Calculated properties

* wurtzite AlN, Hf atom occupying an Al lattice site next to a Hf atom occupying an Al lattice site, charge 0, spin 1, about Cs symmetry, nucleus: Al with 4 N at 1.80 to 1.90 Å, 3.28 Å from the atom with the most spin: r2SCAN on HSE06 geometries (remark: the ground state is unsure) ²⁷Al CQ 3.38 MHz, atomic spin population (Voronoi partitioning) 0.020 electrons
* Sb_2 supported on the 0.25 ML (2×2) phase of hcp-bound O on Ru(0001): r2SCAN+rVV10 (remark: the slab's magnetism may be an artefact; this method missed its lab check; reactions weren't searched for, so a lower one may exist) energy of the surface-bond-breaking configuration relative to the lowest-energy intact configuration -0.25 eV
* amorphous oxide with a metal composition of In:Ga:Zn = 2:1:3, O atom (bonded to 1 In and 3 Zn; 3.44 Å from the defect) at an O vacancy holding one H (charge -1; as H on metal; the missing O was bonded to 2 In and 2 Zn; nearest metals Zn at 1.7 Å, In at 1.8 Å, Zn at 2.0 Å, In at 2.4 Å and In at 3.5 Å): LAK on r2SCAN geometries (remark: such values missed their lab check; a learned potential made the glass; it may ionize in a larger cell; metals trap two of the electrons, and in HSE06 such forms are almost never as stable as charge +1) ¹⁷O quadrupole coupling C_Q (eQV_zz/h) -2.49 MHz
* uncoated rutile-phase SnO₂(110), ordered monolayer of the carboxylic acid C12H25NO2 (R-COOH → RCOO* + H*, R = 11-aminoundecyl, H* on a surface anion), 4.66 molecules per square nanometre, with 2 in the computational cell: BEEF-vdW on rev-vdW-DF2 geometries (remark: not checked against measurements; sensitive to the slab's thickness; not every molecule is bonded to the surface; protons moved, so the layer isn't quite the equation's product) SAM formation energy per molecule vs the unfunctionalized surface and gas-phase precursor (negative if exothermic) -2.23 eV
* α-cristobalite SiO2(101) with 4.9 single silanols per nm², etch step (*O)3SiF + HCl(g) + H2O(g) → (*O)2SiClF + *OH + H2O(g) (HCl breaking the Si-O back bond, with H2O as the proton's relay), 1.63 nm² cell: r2SCAN+rVV10 (remark: this method missed its lab check on barriers; a better way to the gas may need less; a higher saddle may lie on the way; a proton is already shared or passed in the adsorbed state) ΔE_overall (maximum of later-state minus earlier-state energy, incl. desorption) 2.21 eV
* reaction Rh(hfac)(CO)2(g) + NH3(g) → Rh(s) + 2 CF3CHO(g) + HCN(g) + 2 CO(g) + 1/2 H2(g), hfac: hexafluoroacetylacetonate: rev-vdW-DF2 (remark: this method missed its lab check, putting depositions too far uphill) reaction energy from total electronic energies 4.22 eV, reaction Gibbs energy at 200 °C with all gaseous species at partial pressures of 1 bar 1.06 eV, reaction Gibbs energy at 300 °C with all gaseous species at partial pressures of 1 bar 0.49 eV, reaction Gibbs energy at 400 °C with all gaseous species at partial pressures of 1 bar -0.08 eV
* clean MgO(100), surface Mg atom (bonded to 5 O, and to F of the adsorbate; 0.1 Å above the adsorbate-free surface's top heavy atom) beside reacted NF3 (split into FN (on Mg and O) and 2 × F (on Mg)), areal coverage of 0.71 per square nanometer: HSE06 ΔSCF on r2SCAN+rVV10 geometries (remark: its lab check passed, but had no case like this; other products may be lower) Mg 2p3/2 relative binding energy (substrate line set to zero) 1.08 eV
* α-Al₂O₃(0001), hydroxylated, 15.3 bridging OH groups/nm², reaction O-H* + VOCl3 → O-VOCl2* + HCl (first ligand exchange), lateral cell area of 1.37 nm²: ωB97M-V//r2SCAN+rVV10 (remark: r2SCAN+rVV10 missed its lab check on barriers; a higher saddle may lie on the way; the saddle covers only a later part of the step) activation energy relative to the initial point of the path 0.32 eV, ETS relative to separated reactants -0.54 eV
* bare C54-TiSi2(001), surface Si atom (bonded to 4 Ti and Si, and to C of the adsorbate; level with the adsorbate-free surface's top heavy atom) beside intact adsorbed CF, coverage 0.64 per nm²: r2SCAN on r2SCAN+rVV10 geometries (remark: the thin slab distorts; the surface is metastable, as it has a lower form; at best metastable, as a reacted form is lower) initial-state Bader charge of Si (no core hole) 0.29 e, QTAIM charge of Si in the presence of the core hole, including the hole's charge -0.33 e
* amorphous oxide with a metal composition of In:Ga:Zn = 1:2:1, O atom (bonded to 3 Ga and 1 Zn at 1.94 to 2.06 Å), defect-free, melt-quenched sample 8: r2SCAN meta-GGA (remark: such values missed their lab check; a learned potential made the glass) ¹⁷O quadrupole coupling C_Q (eQV_zz/h) 2.93 MHz, asymmetry parameter η of the electric field gradient tensor 0.35
* reaction Al(CH3CH(CH2)CH3)3I* + Cu* → Al(CH3CH(CH2)CH3)2I* + Cu(CH3CH(CH2)CH3)* on Al/Cu-terminated θ-CuAl2(101): r2SCAN+rVV10//rev-vdW-DF2 (remark: the same calculation in rev-vdW-DF2 missed its lab check) transition-state energy relative to the separately adsorbed reactants 0.81 eV
* hexagonal GaN, Mg atom occupying a Ga lattice site next to a vacant N site, total magnetic moment 0 μB for q = +2 and 1 μB for q = +1: r2SCAN + one-dimensional multiphonon theory with HSE06 coupling (remark: one charge is never the lowest (negative U); from an extrapolated curve; other routes probably dominate; such values missed their lab check badly, and real capture can be far faster) direct non-radiative multiphonon capture cross-section for electrons at 300 K, defect initially in charge state +2 3.9e-17 cm²
* Si(100)-(2×1):Cl with one Cl on each dimer atom, etch step Cl(g) → Cl (on its neighbour Si), with the surface's Si-Si parted (the first reaction of Cl• near the C-Si back bond of (*Si)2CCl2; once the site has reacted with 1 Cl2; C in place of the reacting Si atom), A = 1.18 nm² per surface cell: rev-vdW-DF2//r2SCAN+rVV10 (remark: not checked against measurements; includes the strain of a crowded layer; without the halogen atom's spin-orbit coupling) E_ads before reaction (negative = bound) -0.47 eV
* heavily doped SiGe (F-43m) with 1.56% substitution of Si by S ([S] = 3.7×10²⁰ cm⁻³), ordered alloy phase, neutral dopant superlattice, r2SCAN cell parameters of the undoped host, -43m symmetry at the dopant, SOC excluded: HSE06 on r2SCAN geometries (remark: not checked against measurements; another form is close in energy, and other methods may prefer it; its carriers are neither clearly free nor bound) calculated mean energy of the in-gap dopant band (VBM = 0) 0.80 eV, calculated minimum energy E_min of the impurity-derived gap states (vs. VBM) 0.41 eV, calculated energy above the VBM of the top of the impurity band in the bandgap 0.94 eV, filling factor of the impurity band within the energy gap 98 %, weight of the in-gap impurity states on the S site 12 %, weight of the in-gap impurity band on the neighbors of S 39 %
* (0001) LaF₃ surface, ligand transfer F* + SiFCl3 → Cl* + SiF2Cl2, which hands Cl to a top La atom (originally bonded to 9 F), A = 1.33 nm² per surface cell: ωB97M-V//r2SCAN+rVV10 (remark: not checked against measurements) energy of the most strongly bound state found relative to the separated reactants -1.51 eV
* monoclinic ZrO2 (space group P21/c), Ti on Zr's site next to a vacancy of O, charge -1, spin 1/2, on the O site with 3 Zr at a mean 2.09 Å, about C1 symmetry, nucleus: O with 2 Zr at 2.03 to 2.05 Å and 1 Ti at 2.06 Å, 2.06 Å from the atom with the most spin: PBEsol on HSE06 geometries ¹⁷O Fermi contact term 3.97 MHz, anisotropic ¹⁷O hyperfine coupling constant b (A∥ = a + 2b) -1.11 MHz, ¹⁷O quadrupolar coupling constant CQ 0.43 MHz, atomic spin population (Voronoi partitioning) 0.007 electrons
* ZrSi₂ (space group Cmcm), Bi atom occupying a Si lattice site, most favorable crystallographically distinct site, rich conditions limited only by the pure elements or spontaneous vacancies, no other intermetallics or compounds included: optB86b-vdW on r2SCAN geometries (remark: not checked against measurements) dissolution energy of Bi from bulk Bi (Zr-rich) 0.83 eV, dissolution energy of Bi from bulk Bi (Si-rich) 1.83 eV
* reaction cyclo[C(CCH2)CCHCHCH]* → cyclo[CCCHCHCH]* + CH2C* on Co/Si-terminated CoSi2(110): harmonic transition-state theory on RPBE//rev-vdW-DF2 (remark: the surface itself rearranges; the barrier may be too low, as DFT didn't follow the whole path) log10 of the reverse rate constant in s⁻¹ at 300 °C, per site at unit coverages 3.4
* a-InGaO (In:Ga = 1:1), Ga atom (neighbours O at 1.81, 1.82 and 1.83 Å; H at 1.74 Å; nearest metal Ga at 2.90 Å; 1.74 Å from the defect) at an O vacancy holding one H (charge +1; as H on metal; the missing O was bonded to 1 In and 2 Ga; nearest metals Ga at 1.9 Å, Ga at 1.9 Å, In at 2.4 Å, In at 3.4 Å and Ga at 3.5 Å): HSE06 on r2SCAN geometries (remark: such values missed their lab check; a learned potential made the glass) gallium-71 quadrupolar coupling C_Q 22.5 MHz, asymmetry parameter η of the electric field gradient tensor 0.61
* aqueous Si-Br bond hydrolysis in the halogen-etched Si model cluster Si(SiH₃)₃-Br, 1 extra explicit H2O, pure water, associative mechanism: ωB97M-V/SMD//B3LYP-D4 (remark: this method missed its lab check; no saddle was found, so a constrained structure stands in for it) free energy of the second transition state (Si–Br bond breaking and hydrogen transfer) with respect to the isolated reactants at 25 °C 65.8 kJ mol⁻¹
* near-interfacial arsenic vacancy in the Al₂O₃/In₀.₅Ga₀.₅As(110) system, site 3.1 Å inside In₀.₅Ga₀.₅As from interface 1, where the upper (110) face of In₀.₅Ga₀.₅As meets Al₂O₃, with 2 Ga and 2 In nearest neighbours: HSE06 hybrid DFT (remark: one site in one model; includes a wider rearrangement of the stack; not converged with the cell's size; this method missed its lab check) Et − Ev (0/-1), a-Al₂O₃ 4.60 eV, EC − Et (0/-1, a-Al₂O₃) 0.84 eV
* ordered Hf₀.₅Zr₀.₅O₂ (space group Pc), Si atom occupying a Hf lattice site next to a Si atom occupying a Hf lattice site, polar orthorhombic phase, Hf and Zr in alternate (001) planes, charge 0, C1 symmetry, local vibrational mode: the 2nd highest of 3 found about its light atoms, mainly a stretch of O-Si: r2SCAN meta-GGA (remark: its lab check passed, but had no case like this; may lie within the host's longitudinal optical band) vibrational isotope shift Δν in the harmonic approximation with both Si atoms of the complex changed from ²⁸Si to ³⁰Si -2.1 cm⁻¹
* In₂O₃ in the amorphous state, O atom (of a hydroxyl; neighbours In at 2.14 Å (which has 5 O), In at 2.28 Å (5 O), In at 2.34 Å (6 O); H at 1.027 Å; 1.03 Å from the defect) at interstitial H (charge +1; as a hydroxyl; nearest metals In at 2.6 Å, In at 2.7 Å, In at 2.7 Å, In at 2.9 Å and In at 2.9 Å): HSE06 ΔSCF on r2SCAN geometries (remark: a learned potential made the glass; without the cell's charged background, about 0.2 eV higher per unit of positive charge) O 1s core-level binding energy shift relative to the O average in the defect-free film 1.20 eV
* ordered Mg₀.₅Zn₀.₅O (space group Pmc2₁), Sb atom occupying a Mg lattice site, atomically ordered alloy, each species in equilibrium with its pure elemental phase: rev-vdW-DF2 with HSE06 band edges (remark: not checked against measurements) energy of defect formation with the Fermi level at the gap centre 4.02 eV, equilibrium charge state for a mid-gap Fermi level 1 e